Calculated properties

Calculations on Hg₂AsF in #187 (-1.5% biaxial strain in the (0001) plane) with DFT-PBE yield a lattice constant a of 4.522 Å, a lattice constant c of 5.435 Å, a density of 8.543 g/cm³, a mean distance to the nearest neighbour of 2.611 Å, a shortest distance from As to its first shell of neighbours of 2.611 Å and a longest distance from As to its first shell of neighbours of 2.717 Å.